Computed values

When ordered MoSe0.5S1.5 (P-6m2, #187) is calculated with r2SCAN+rVV10 (remark: without LO-TO splitting), the ω_max(Γ) is 468 cm-1.
When Cs2CeBr4Cl2 (C2/m, #12) is calculated with r2SCAN+rVV10 (remark: without LO-TO splitting), the ω_max(Γ) is 271 cm-1.
We ran r2SCAN meta-GGA on CaCu5-type SrPt5 (remark: without LO-TO splitting) and found that its ω_max(Γ) is 207 cm-1.
When ordered Cd0.5Zn0.5Se (R3m, #160) is calculated with r2SCAN+rVV10 (remark: without LO-TO splitting), the ω_max(Γ) is 214 cm-1.
We ran r2SCAN+rVV10 on AgPSe3 (C2/m, #12) (remark: without LO-TO splitting) and found that its ω_max(Γ) is 466 cm-1.
We ran r2SCAN meta-GGA on ScZn2 (P63/mmc) (remark: without LO-TO splitting) and found that its ω_max(Γ) is 256 cm-1.
We ran r2SCAN meta-GGA on Ag5(PO4)Se (P4/nmm, #129) (remark: without LO-TO splitting) and found that its ω_max(Γ) is 1000 cm-1.
When AlGeSe3 (P-31m, #162) is calculated with r2SCAN+rVV10 (remark: without LO-TO splitting), the ω_max(Γ) is 341 cm-1.